PBEsol run on Si4SnGe3 (Pm-3m) (remark: doubtful: the cell and its end members may not have kept one structure) finished: alloy formation enthalpy from the Fm-3m parent compounds SiSn and SiGe = 44.54 meV atom⁻¹